Simulation summary

| formula | case | theory | remark | E_vac(modified) − E_vac(unmodified), each relative to the potential deep in the slab [eV] |
|---|---|---|---|---|
| 7.4 HCl per nm² adsorbed on hydroxylated wurtzite ZnO(0001) with 5.6 bridging OH per nm² | 1.08 nm² surface cell | HSE06//r²SCAN+rVV10 | a rebuilt layer, which a real surface needn't reach; the polar slab has an unscreened field | 2.74 |
| Si(111), each top Si atom capped by one H, after adsorption of 1.7 HCl nm⁻² | 1.15 nm² surface cell | RPBE//r²SCAN+rVV10 | a rebuilt layer, which a real surface needn't reach; r2SCAN+rVV10 missed its lab check on level shifts | 0.45 |
| a rearranged form of amorphous SiO2 with free OH, after adsorbing 4.1 HCl per nm² | 1.45 nm² cell | HSE06//r²SCAN+rVV10 | a rebuilt layer, which a real surface needn't reach; one patch of a glass that a learned potential made | 0.22 |
| (0001)-oriented α-phase Al2O3 (initially adsorbate-free) with 2 Cl substituted per O removed, at 5.1 O removed per nm² | 1.37 nm² surface cell | rev-vdW-DF2//r²SCAN+rVV10 | a rebuilt layer, which a real surface needn't reach | 3.06 |
| fluorine-modified amorphous HfO2 (bare starting surface, 7.5 substitutions/nm², each replacing one O with 2 F) | 1.20 nm² surface cell | r²SCAN+rVV10 | a rebuilt layer, which a real surface needn't reach; one patch of a glass that a learned potential made; the slab may be too thin | 1.62 |
| AlN(0001) surface with 3/4 ML NH2 and 1/4 ML NH3 atop Al, after substitution of F for 1.0 NH2 per nm² | 1.00 nm² surface cell | RPBE//r²SCAN+rVV10 | the polar slab has an unscreened field | 0.36 |
| initially clean rutile TiO2(110) with 0.9 adsorbed HF molecules per nm² | 1.15 nm² surface cell | RPBE//r²SCAN+rVV10 | sensitive to the slab's thickness | 0.02 |
| rearranged form of bare β-Si3N4(0001), after replacing 2 N by 3 O at 1.3 places per nm² | 1.50 nm² surface cell | HSE06//r²SCAN+rVV10 | a rebuilt layer, which a real surface needn't reach | 0.10 |